At the HSE06+D3(BJ) level, Bi substituting for Te (site 1 of 4) in AuGaTe2 (P1) (1 in 12) shows a substitution energy of 0.64 eV.
According to BLYP, a nanosheet of Ge₂Te₃ has a mean density of states in a window of roughly ±0.4 eV centred on EF of 0.651 states/eV per atom.